Simulation summary

At the r2SCAN level, Sc4N2S3 (space group C2/m, no. 12) shows a ν of the strongest IR band of 649 cm⁻¹, an integrated molar absorption coefficient of the strongest IR band of 3996 km/mol, a sum of IR intensities of 11744 km/mol and a max. polar LO freq. of 795 cm⁻¹.
According to r2SCAN+rVV10 and HSE06, EuAl2Cl8 (space group P2/c, no. 13) has a ν of the strongest IR band of 483 cm⁻¹, an integrated molar absorption coefficient of the strongest IR band of 550 km/mol, a sum of IR intensities of 2161 km/mol and a max. polar LO freq. of 544 cm⁻¹.